With HSE06, we obtain for rock-salt gallium monophosphide (Fm-3m, #225) a density of states within about 0.4 eV of the Fermi energy of 0.412 states/eV per atom and a highest zone-center phonon frequency of the computed cell of 279.5 1/cm. With SevenNet-0+D3(BJ) (machine-learned potential), we obtain for In2Bi2Se5 (P-3m1) (-3% biaxial strain in the (0001) plane) (remark: without LO-TO splitting) a highest phonon wavenumber at q = 0 (without LO–TO splitting) of 166 1/cm. With WC, we obtain for WRu3Si4 (R3, #146) a density of states within about 0.2 eV of the Fermi energy of 0.584 states/eV per atom. With AM05, we obtain for NbTa2W3 (P4/mmm) a density of states within about 0.2 eV of the Fermi energy of 0.743 states/eV per atom. With MACE-MPA-0+D3(BJ) (machine-learned potential), we obtain for Te2P2Se (R-3m, #166) a min. optical phonon freq. at Γ (imag. as negative) of 60.18 1/cm. With r2SCAN, we obtain for GeSi3 (Pmmn, #59) ((001) biaxial strain, ε = +1.5%) a calculated direct band gap of 0.712 eV. Calculations on Y2Zn3Al (Cm, #8) with r2SCAN yield a density of states within about 0.2 eV of the Fermi energy of 0.480 states/eV per atom, a free-carrier plasma energy averaged over all directions of 3.431 eV and a direction-averaged resistivity scaling figure of merit (ρ0λ) of 19.48 10⁻¹⁶ Ω m². With HSE06, we obtain for ScAuTe2 (R-3m) a ΔEf of -0.90 eV/atom. With HSE06, we obtain for MgVGe (P4/nmm, #129) (P = 4 GPa) a calculated VBM–CBM gap of 0.00 eV. With LDA, we obtain for InGa2AlSb2As2 (Cm, #8) (-3% [001] uniaxial strain) (remark: without LO-TO splitting) a highest phonon wavenumber at q = 0 (without LO–TO splitting) of 353 1/cm. With HSEsol, we obtain for Ta5Mn (P4/mmm) a density of states within about 0.2 eV of the Fermi energy of 0.694 states/eV per atom. Calculations on TiNbRu3Ga (Amm2) (+3% uniaxial strain along [001]) with PBEsol yield a min. optical phonon freq. at Γ (imag. as negative) of 118.2 1/cm.